DFT results

| crystal | symmetry | system | theory | remark | result | experiment |
|---|---|---|---|---|---|---|
| CuAl | Pm, #6 | - | r2SCAN | - | volumetric mass density 5.678 g/cm3; mean distance to the closest neighbouring atom 2.540 Å; a 6.356 Å; unit-cell parameter b 2.760 Å; c lattice constant 6.543 Å; cell angle beta (conventional cell) 112.7 ° | CuAl (body-centered orthorhombic): density 5.13 g/cm³ |
| niobium monoarsenide | I41md, #109 | +5.4% shear deformation between [100] and [001] | PBEsol | - | lowest optical phonon frequency at Γ (imaginary shown as negative) 149.1 1/cm | - |
| La4Rh4AgAu | C2/m | - | HSE06 | - | calculated band gap 0.00 eV | - |
| TaWSe2Te2 | P3m1, #156 | -1% isotropic strain within the (0001) plane | rVV10 | - | density of states N(E) averaged over approximately E_F ± 0.2 eV 0.533 states/eV per atom; strain energy 2.575 meV per atom; half-trace of the in-plane stress tensor (compression negative) -1.653 GPa | - |
| Sn2GeSi5 | Pmm2, #25 | - | PBEsol | - | Θ_D (elastic) 388.3 K | - |
| TaW5Li4 | Cmmm, #65 | - | r2SCAN | doubtful: the cell and its end members may not have kept one structure | mixing energy relative to Ta3Li2 and W3Li2 in the I4/mmm structure 42.87 meV per atom | - |
| Hf2Zr2S3Se5 | P3m1 | +3% biaxial strain in the (0001) plane, other dimensions held | HSE06+D3(BJ) | - | calculated min. direct gap 1.706 eV; strain energy 20.07 meV per atom; half-trace of the in-plane stress tensor (compression negative) 4.421 GPa | - |
| LuNi | Pm-3m, #221 | - | HISS | - | density of states N(E) averaged over approximately E_F ± 0.2 eV 0.432 states/eV per atom; average electron speed at the Fermi level 9.715 10⁵ m/s | - |
| scandium orthovanadate | Cmcm, #63 | - | PBEsol | doubtful | m_h* (harmonic average over directions) 1.971 m₀ | - |
| Ag3CuIn2 | Pm | - | HSE06 | - | V/N 18.3 Å3/atom | - |
| RuPt7 | Fm-3m | - | PET-OMAD-S (machine-learned potential) | - | V/N 14.8 Å3/atom | - |
| BaInAl | I4/mmm | - | r2SCAN | - | V/N 31.9 Å3/atom | - |
| La5YMo2O12 | P1 | - | HISS | not the ground state | largest single-site spin moment (m_max) 2.076 Bohr magnetons; mixing energy relative to Y3MoO6 and La3MoO6 in the R-3 structure 7.112 meV per atom | - |
| AlPTe3Se | P1 | - | PBEsol | doubtful: the gap is so narrow that the bands may be inverted | effective mass of electrons 0.50 m₀ | - |
| BaPbHf2O6 | Imm2, #44 | - | LDA | doubtful: it includes the strain energy of another functional's geometry | ΔE_f -3.36 eV/atom | - |
| Cs2Na3AgF6 | C2, #5 | - | PBEsol+D3(BJ) | - | calculated band gap 2.69 eV | - |
| TaNb2 | Cmcm, #63 | - | r²SCAN+SOC | - | V/N 18.0 Å3/atom | - |
| Hf3NbCN3 | Pmmm, #47 | in the unit cell of Hf3ZrCN3 | AM05 | - | density of states N(E) averaged over approximately E_F ± 0.2 eV 0.314 states/eV per atom | - |
| SrPd2SiP | I4mm, #107 | - | SevenNet-0 (machine-learned potential) | without LO-TO splitting | highest Γ-point phonon frequency 352 1/cm | - |
| RbVF6 | R-3m, #166 | - | r2SCAN | - | ΔE_f -3.10 eV/atom | - |
| Cd3Hg2Se5 | R3m | +1% biaxial strain in the (10-10) plane, other dimensions held | CAM-B3LYP+SOC | - | calculated band gap 2.68 eV | - |
| RaPdO3 | P63mc, #186 | - | r2SCAN | - | direction-averaged optical dielectric constant 5.239; n_∞ (orientational average) 2.289 | - |
| FeCuAl | P4/nmm, #129 | - | optB88-vdW | - | density of states N(E) averaged over approximately E_F ± 0.2 eV 0.449 states/eV per atom; spin polarization ratio near the Fermi energy -8.07 %; largest single-site spin moment (m_max) 2.008 Bohr magnetons | - |
| RbK3Na2P2 | P3m1 | - | r²SCAN-L | - | m_h* (harmonic average over directions) 1.114 m₀ | - |